First-principles data

compound & case & method & remark & result \\
\hline
bare Ru(0001) slab & reaction [C5H14NSi]* + RuCpEt(CO)2 → Et* + [C5H14NSi]Ru(C5H5)(CO)2* (RuCpEt(CO)2 = dicarbonyl(cyclopentadienyl)(ethyl)ruthenium) at a full inhibitor layer of (dimethylamino)trimethylsilane (bound by SiMe3(NMe2) → SiC5H14N* + ½ H2; 1.9 per nm²), 1.57 nm² periodic slab model & rev-vdW-DF2//r2SCAN+rVV10 & not checked against measurements; from a constrained structure, not a true saddle & transition-state energy relative to the separated reactants 2.96 eV; activation barrier from the adsorbed state 3.43 eV \\
a-Al$_2$O$_3$ (7.2 OH/nm²) & reaction Mo(cht)(CO)3 → Mo(cht)(CO)2* + CO (Mo(cht)(CO)3 = tricarbonyl(cycloheptatriene)molybdenum) at a full inhibitor layer of aniline (bound by aniline + OH* → C6H6N* + H2O; 4.5 per nm²), less one molecule per cell,, 1.11 nm² periodic slab model & HSE06-D3(BJ)//r2SCAN+rVV10 & not checked against measurements; from a constrained structure, not a true saddle; one patch of a glass that a learned potential made; the slab has a lower form & transition-state energy relative to the separated reactants 4.11 eV; activation barrier from the adsorbed state 4.86 eV; ΔE$_{TS}$, inhibited minus uninhibited surface, each at its best site 3.84 eV \\
a-HfO$_2$ (6.7 OH/nm²) & reaction O-H* + Hf(OtBu)4 → O-Hf(OtBu)3* + tBuOH (Hf(OtBu)4 = tetrakis(tert-butoxo)hafnium) at a full inhibitor layer of aniline (bound by aniline + OH* → C6H6N* + H2O; 4.2 per nm²), 1.19 nm² periodic slab model & optB88-vdW//r2SCAN+rVV10 & not checked against measurements; a surface atom is drawn up, over an unknown barrier; an unconfirmed saddle; one patch of a glass that a learned potential made & transition-state energy relative to the separated reactants 0.86 eV; ΔE$_{TS}$, inhibited minus uninhibited surface, each at its best site 2.91 eV \\
bare W(110) slab & reaction Hf(OiPr)4 → Hf(OiPr)3* + OiPr* (Hf(OiPr)4 = tetraisopropoxohafnium) at a full inhibitor layer of acetylacetone (enol) (bound by Hacac → C5H7O2* + ½ H2; 2.7 per nm²), 1.48 nm² periodic slab model & r2SCAN+rVV10 & not checked against measurements; an unconfirmed saddle & transition-state energy relative to the separated reactants 1.96 eV; activation barrier from the adsorbed state 2.88 eV; ΔE$_{TS}$, inhibited minus uninhibited surface, each at its best site 5.44 eV \\
a-SiO$_2$ (4.1 OH/nm²) & reaction O-H* + HfI4 → O-HfI3* + HI at a full inhibitor layer of (dimethylamino)trimethylsilane (bound by SiMe3(NMe2) + H* → SiC3H9* + C2H7N; 2.8 per nm²), 1.45 nm² periodic slab model & r2SCAN+rVV10 & not checked against measurements; an unconfirmed saddle; one patch of a glass that a learned potential made; the slab has a lower form & transition-state energy relative to the separated reactants 1.55 eV; activation barrier from the adsorbed state 1.99 eV; ΔE$_{TS}$, inhibited minus uninhibited surface, each at its best site 2.36 eV \\
amorphous Si$_3$N$_4$ with 4.3 NH$_2$ and 4.3 NH per 100 Å² of surface & reaction [C4H10O3Si]H* + Hf(NMe2)4 → [C4H10O3Si]Hf(NMe2)3* + HNMe2 (Hf(NMe2)4 = tetrakis(dimethylamido)hafnium) at a full inhibitor layer of butyltrihydroxysilane (bound by Si(nBu)(OH)3 + NH2* → SiC4H11O3* + NH3; 3.4 per nm²), less one molecule per cell,, 1.16 nm² periodic slab model & optB88-vdW//r2SCAN+rVV10 & not checked against measurements; an unconfirmed saddle; its edge-sharing tetrahedra may be unusually reactive; one patch of a glass that a learned potential made; the reference layer relaxed to a lower form; the slab has a lower form & transition-state energy relative to the separated reactants -1.49 eV; activation barrier from the adsorbed state 0.18 eV \\
bare TiN(100) & reaction Ru(EtCp)2 → C14H17Ru* + H* (by C-H scission, on the surface's metal atoms; Ru(EtCp)2 = bis(ethylcyclopentadienyl)ruthenium) at a full inhibitor layer of hexamethyldisilazane (bound by SiMe3(NHSiMe3) → Si2C6H18N* + ½ H2; 1.7 per nm²), less one molecule per cell,, 1.78 nm² cell & r2SCAN+rVV10 & not checked against measurements; from a constrained structure, not a true saddle & transition-state energy relative to the separated reactants -0.22 eV; activation barrier from the adsorbed state 1.11 eV; ΔE$_{TS}$, inhibited minus uninhibited surface, each at its best site -0.55 eV \\